First-principles data

Heusler Pd2ZrIn, (211) face; r2SCAN meta-GGA; surface energy σ: 1.6 J m-2
YMgAg [No. 189], (20-21) face; r2SCAN meta-GGA; surface energy σ: 1.1 J m-2
BaSiP2 [I-42d], (102) surface; r2SCAN meta-GGA; surface energy σ: 0.7 J m-2
Au2InTe3 [No. 9], (11-2) face; r2SCAN+rVV10; surface energy σ: 0.4 J m-2